Formula & Symmetry & System & Method & Calculated band gap [eV] \\
\hline
Mg$_3$BaGe$_8$O$_{20}$ & Pm, #6 & - & DFT-HSE06 & 4.19 \\
WMoO6 & P3m1 & - & DFT (LDA) & 1.78 \\
calcium scandate & Pnma, #62 & 10 GPa & ωB97X & 10.49 \\
Al$_8$Pd$_7$Ni & Cm, #8 & - & DFT-r2SCAN & 0.00 \\
Er$_2$SbSe & R$\bar{3}$m, #166 & - & DFT-PBEsol & 0.00 \\
GaZnSr$_6$ & Cmmm, #65 & - & DFT-r2SCAN & 0.00 \\
PbSrTeO$_6$ & P312, #149 & - & DFT-r2SCAN & 2.28 \\
Ag$_3$CeSb$_2$ & P$\bar{3}$m1, #164 & - & mTASK & 0.00 \\
TiBr$_2$I$_2$ & Cmmm, #65 & strained +3.6% in shear between [001] and [100] & CAM-B3LYP & 4.01 \\
In$_2$GeS & Pmn2$_1$, #31 & 6 GPa & DFT-HSE06 & 0.00 \\
Ga$_4$V$_2$Sc & I4/mmm, #139 & 8 GPa & PBEsol+DMFT & 0.00 \\
C$_{10}$H$_{12}$P$_2$O$_4$ & P$\bar{1}$, #2 & - & r2SCAN+D3(BJ) & 3.95 \\